* InGaZnO4 (amorphous, low density, 5.24 g/cm³), O atom (of a hydroxyl; neighbours In at 2.02 Å (which has 4 O), In at 2.12 Å (5 O); H at 0.996 Å; 1.0 Å from the defect) at interstitial H (charge +1; as a hydroxyl; nearest metals Zn at 2.4 Å, In at 2.5 Å, In at 2.7 Å, In at 2.7 Å and Zn at 3.6 Å): r2SCAN ΔSCF (remark: a learned potential made the glass; without the cell's charged background, about 0.2 eV higher per unit of positive charge) core-level O 1s binding-energy shift (relative to its element's mean in the defect-free film) 0.92 eV
* (-111)-oriented monoclinic ZrO2 after surface hydroxylation (4.5 × 10¹⁴ OH/cm² in bridging sites), O atom (bonded to H and C, and to Zr of the surface; donating an H bond to O) of intact adsorbed hexafluoroacetylacetone (enol), 0.75 nm⁻² coverage: r2SCAN ΔSCF on r2SCAN+rVV10 geometries (remark: not checked against measurements; at best metastable, as a reacted form is lower; a bond of the surface opens) core-level O 1s binding-energy shift (relative to O bonded to H and C in gaseous Hhfac) -2.33 eV, initial-state part of the O 1s shift (relative to O bonded to H and C in gaseous Hhfac) -1.04 eV, final-state (screening) part of the O 1s shift (relative to O bonded to H and C in gaseous Hhfac) -1.29 eV
* SiO2 film on the Si(001) substrate, O atom (bonded to 2 Si at 1.60 to 1.61 Å with an angle of 129°; 5.3 Å into the amorphous SiO2 from the interface) in a stack: r2SCAN ΔSCF on HSE06 geometries (remark: atoms' shifts narrowly missed their lab check; one small model of the interface) core-level O 1s binding-energy shift (relative to the mean line inside the amorphous SiO2) -0.12 eV
* HfO2 (monoclinic, (001) orientation) on SiO2 (amorphous), O atom (bonded to 1 Si at 1.60 Å and 1 Hf at 1.96 Å with an angle of 131°; 5.5 Å from the defect's centre; 0.6 Å into the amorphous SiO2 from the interface) at interstitial H (charge -1; 0.8 Å into the amorphous SiO2 from the interface) in a stack: PBEsol ΔSCF on HSE06 geometries (remark: atoms' shifts narrowly missed their lab check; one small model of the interface) core-level O 1s binding-energy shift (relative to the same atom without the defect) -0.20 eV, initial-state part of the O 1s shift (relative to the same atom without the defect) -0.22 eV, final-state (screening) part of the O 1s shift (relative to the same atom without the defect) 0.02 eV
* monoclinic hafnium oxide, interstitial hydrogen atom paired with oxygen-site carbon, charge +3, on the O site with 3 Hf at 2.04 to 2.14 Å, atom: O with 1 C at 1.46 Å and 3 Hf at 2.20 to 2.32 Å, 1.5 Å from the defect: r2SCAN ΔSCF (remark: such values missed their lab check) core-level O 1s binding-energy shift (relative to the same site in the perfect crystal) 2.58 eV, core-level O 1s binding-energy shift (relative to the mean over O's sites in the perfect crystal) 2.82 eV, initial-state part of the O 1s shift (relative to the same site in the perfect crystal) 2.36 eV, final-state (screening) part of the O 1s shift (relative to the same site in the perfect crystal) 0.22 eV
* bare Cu(111), O atom (in O3Ru; bonded to Ru) of the adsorbed product of the step RuO4 → RuO3* + O*, coverage 1.14 per nm²: RPBE ΔSCF on r2SCAN+rVV10 geometries (remark: not checked against measurements; the product may have lower forms) core-level O 1s binding-energy shift (relative to O bonded to Ru in gaseous RuO4, after adding the adsorbate-free surface's work function) -5.01 eV
* α-cristobalite SiO2(101) surface with 4.9 single silanol groups per nm², O atom (in H5HfO3Si; bonded to Si and Hf) of the adsorbed product of the step Hf-O-H* + SiH3(NiPr2) → Hf-O-SiH3* + HNiPr2 (earlier: HfCl4 binds at O-H and loses Cl as HCl, then H2O replaces the grafted group's Cl with OH, releasing HCl (three times)), 0.61 nm⁻² coverage: HSE06 ΔSCF on r2SCAN+rVV10 geometries (remark: not checked against measurements; the product may have lower forms) core-level O 1s binding-energy shift (relative to O bonded to 2 H in gaseous H2O) -2.81 eV
* anatase (titanium dioxide), oxygen-site vacancy, charge +2, atom: O with 3 Ti at 1.83 to 2.05 Å, 2.4 Å from the defect: PBEsol ΔSCF on r2SCAN geometries (remark: such values missed their lab check) core-level O 1s binding-energy shift (relative to the perfect crystal) 0.71 eV